## N2O(ads) → NO(ads) + N(ads) on Ru(0001) with 1.3 nm⁻² of preadsorbed 1,5-cyclooctadiene, 1.59 nm² cell, cod: 1,5-cyclooctadiene
rev-vdW-DF2 results
N-N distance in the transition state (breaking bond): 1.68 Å
magnitude of the transition state's imaginary frequency (rigid slab): 325 cm-1
net Bader charge on the adsorbate in the transition state: -1.30 e
zero-point correction to the forward barrier: -0.02 eV